BiSbGa2O6 [#8] / DFT-HSE06 / calculated bandgap energy: 3.33 eV
Mg2Ag3PdZn2 [#69] / DFT-HSE06 / calculated bandgap energy: 0.00 eV
AgAuCu4I4Br4 [#44] / GFN1-xTB (tight binding) / calculated bandgap energy: 0.00 eV
Pt2Pd2Sn, (100)-oriented slab, about 9 Å thick ({100} on the underlying tetragonal axes), with Cu for the outermost Pd / DFT-r2SCAN / calculated bandgap energy: 0.00 eV